compound	space group	functional	calculated energy gap [eV]
Ag2HgSnTe4	I-42m, no. 121	hybrid DFT (HSE06)	0.26
NaCuS	P63/mmc, no. 194	HSE12s	1.70
Sr4Pd4SbAs3	Imm2	optB88-vdW	0.00
Bi2S2Te	C2/m, no. 12	DFT (r2SCAN)	1.41